DFT results

Calculations on a single Nb adatom at an A step (with a square microfacet) of Pt(111) with transition-state theory on r²SCAN+rVV10 with PBEsol's prefactor (remark: this method missed its lab check on barriers; the adatom is metastable, as it's lower once it enters or rearranges the surface; the program warned about an electronic state; the slab's magnetism may be an artefact) yield a per-path rate constant for interlayer hopping down the step at 25 °C of 6.5e-08 s⁻¹, a per-path rate constant for interlayer hopping down the step at 100 °C of 0.00061 s⁻¹, a per-path rate constant for interlayer hopping down the step at 250 °C of 21 s⁻¹ and a per-path rate constant for interlayer hopping down the step at 400 °C of 6700 s⁻¹.